Compound	Symmetry	Method	Cell volume per atom [Å3/atom]
Zr3AlP	Cmcm	SOGGA11	21.1